crystal; space group; system; theory; result
In2Sc3Te6; C2/m, monoclinic; -; r²SCAN+rVV10, for its lowest face; "γ_s 0.25 J/m^2; work function 4.43 eV"
KPZn; P63/mmc, hexagonal; (11-24)-oriented surface; r²SCAN+rVV10; γ_surf 0.63 J/m^2